Calculated properties

compound  system  theory  remark  Bader charge of the attacked In [e]  Bader charge of the leaving O [e]  Bader charge of the molecule's Cl [e]  Bader charge of the transferred H [e]
amorphous phase of InGaZnO4  reaction In-O + HCl → In-Cl + H-O of one molecule with one In-O bond, at one 2.09 Å bond picked for a low transition state and for a low product, with the attacked In bonded to 5 O, and the leaving O to 1 Zn and 2 In at angles of 93° and 132° to the bond, in the product  r2SCAN+rVV10  a learned potential made the glass; other bonds change too; the molecule falls apart with no barrier  1.90  -1.28  -0.67  0.62